DFT results

We ran DFT (PBE) on MoCo in R-3m (-0.75% biaxial strain parallel to (0001)) and found that its V/N is 13.2 Å³/atom.

When Nb2CN in P-3m1 (-1% biaxial strain parallel to (0001)) is calculated with DFT (PBEsol), the minimum optical phonon frequency ω_min at the Γ point (imaginary modes negative) is 174.9 cm^-1.